Formula; Case; Functional; Remark; ΔEa,app (covered − clean), with gas-phase reference states [eV]
the reaction Ir(EtCp)(chd)* → Ir(cyclo[CH2CHCHCHCHCH])(EtCp)* + H* on Ir(111) precovered with 5.0 O per nm²; 1.61 nm² cell, chd: 1,3-cyclohexadiene; optB88-vdW//rev-vdW-DF2; the same calculation in rev-vdW-DF2 missed its lab check on clean surfaces' barriers; -0.10
reaction AlH3(N(CH3)3)* → AlH2(N(CH3)3)* + H* on Mo(110) precovered with 2.3 (Cp) per nm²; 1.75 nm² cell; rev-vdW-DF2; "this method missed its lab check on clean surfaces' barriers; the clean surface's cell may differ in width"; 0.31
the reaction Ru(cymene)(chd)* + O* → Ru(cyclo[CH2CHCHCHCHCH])(cymene)* + OH* on Ru(0001) precovered with 7.5 O per nm²; 1.59 nm² cell, chd: 1,3-cyclohexadiene, cymene: p-cymene; rev-vdW-DF2; "this method missed its lab check on clean surfaces' barriers; it binds differently on the clean surface; the clean surface's cell may differ in width"; 0.01
the reaction Rh(Me-amd)(CO)2* + O* → Rh(CO)2* + CH3NC(CH3)(O)NCH3* on Rh(111) precovered with 10.2 O per nm²; 1.57 nm² cell, Me-amd: N,N'-dimethylacetamidinate; RPBE//rev-vdW-DF2; "the barrier may be too high, as the path starts above the reactants' lowest state; DFT didn't follow the whole path; the clean surface's cell may differ in width; the clean surface's value is doubtful"; 5.91
splitting of surface-bound Si3H8 into adsorbed SiH3SiH2SiH2 and one hydrogen adatom on the silicon-terminated (112) face of tetragonal WSi2 precovered with 12.9 oxygen atoms per square nanometer; 1.24 nm² cell; optB88-vdW//rev-vdW-DF2; "the same calculation in rev-vdW-DF2 missed its lab check on clean surfaces' barriers; the surface itself rearranges; may include a further rebuilding of the surface; it binds differently on the clean surface"; 0.64